| compound | symmetry | method | remark | calculated band-gap energy (incl. SOC) [eV] |
|---|---|---|---|---|
| orthorhombic AuSb$_2$P | Pmm2 | HSE06 hybrid DFT | - | 0.00 |
| monoclinic CsCuIrS$_3$ | P2$_1$/m | r2SCAN meta-GGA | - | 0.00 |
| monoclinic Sn$_6$PTe$_3$S$_2$ | C2/m | r2SCAN+rVV10 | - | 0.00 |
| cubic SrAu$_4$Te | F$\bar{4}$3m | r2SCAN meta-GGA | - | 0.00 |
| tetragonal Hf$_2$Pd$_3$Zn | P4mm | r2SCAN meta-GGA | - | 0.00 |
| rhombohedral Ba$_2$PtInO$_6$ | R$\bar{3}$m | r2SCAN meta-GGA | - | 0.00 |
| orthorhombic La$_4$PdSn$_3$ | Pmm2 | r2SCAN meta-GGA | - | 0.00 |
| tetragonal Sr$_2$MgGa$_3$Sn$_4$ | P$\bar{4}$m2 | r2SCAN meta-GGA | - | 0.00 |
| orthorhombic ordered PtIn$_{0.5}$Ga$_{0.5}$ | Pmmn | r2SCAN meta-GGA | - | 0.00 |
| monoclinic Ti$_5$Te$_8$ | C2/m | r2SCAN+rVV10 | - | 0.00 |
| FrZnSbTe3 | Cmcm | r2SCAN+rVV10 | - | 0.00 |
| monoclinic Y$_6$GeTe$_3$Se$_2$ | C2/m | HSE06 hybrid DFT | - | 0.00 |
| Y4IrZn3 | P4/mmm | r2SCAN meta-GGA | - | 0.00 |
| Nb3SbTe3 | P63/m | HSE06 hybrid DFT | - | 0.00 |
| PbY2O2 | I4/mmm | r2SCAN meta-GGA | - | 0.00 |
| tetragonal Ba$_5$Rh$_2$Au | I4/mcm | r2SCAN meta-GGA | - | 0.00 |
| trigonal YSc$_3$C$_2$Te$_2$ | P3m1 | HSE06 hybrid DFT | - | 0.00 |
| Pd4Pt3P2 | P-1 | r2SCAN meta-GGA | - | 0.00 |
| La8Sn2Ge | C2/m | r2SCAN meta-GGA | - | 0.00 |
| Cs2SrIrO6 | Fm-3m | r2SCAN meta-GGA | - | 0.00 |
| IrBi3 | Im-3 | r2SCAN+rVV10 | - | 0.00 |
| monoclinic MgHfZr$_4$ | P2$_1$/m | r2SCAN meta-GGA | - | 0.00 |
| tetragonal SmPtSi | I4$_1$md | r2SCAN meta-GGA | 4f levels left out | 0.00 |
| trigonal Hf$_2$Rh$_3$Ga | P$\bar{3}$m1 | r2SCAN meta-GGA | - | 0.00 |